First-principles data

* Ag2PbZrS2Se2 (#5): PET-MAD-S 1.6 (machine-learned potential) lowest optical phonon at the zone centre (negative if imaginary) 25.40 cm⁻¹